1. clean Cu(111), RuO4 adsorbed on a full inhibitor layer of (dimethylamino)dimethyl(octyl)silane (bound by SiMe2(nOct)(NMe2) → SiC12H28N* + ½ H2; 1.3 per nm²), less one molecule per cell,, surface cell area 1.48 nm²: r²SCAN+rVV10 shortest adsorbate–surface O–Cu distance (O of the adsorbate, Cu of the surface) 1.97 Å, precursor Ru height above the top non-hydrogen atom of the undisturbed layer -2.2 Å, Q_Bader(adsorbate) -2.07 e